First-principles data

* NiHg [Pm-3m], compare: mixture: RPBE against the same mixture RPBE reaction energy for formation from the competing phases 240 meV/atom